[HSE06 ΔSCF on r²SCAN+rVV10 geometries] low-cristobalite SiO2 (101) facet terminated by single silanols at 4.9/nm², C atom (in C12H14O3Y; bonded to H, 2 C and Y; one of 6 alike) of the adsorbed product of the step O-Y(MeCp)2* + O3 → O-Y(MeCp)(MeCpO3)* (earlier: Y(MeCp)3 binds at O-H and loses MeCp as MeCpH), coverage 0.61 per nm² (remark: not checked against measurements; the product may have lower forms): core-level C 1s binding-energy shift (relative to C bonded to H, 2 C and Y in gaseous Y(MeCp)3, C-C 1.41 Å, C-Y 2.72 Å) = -0.16 eV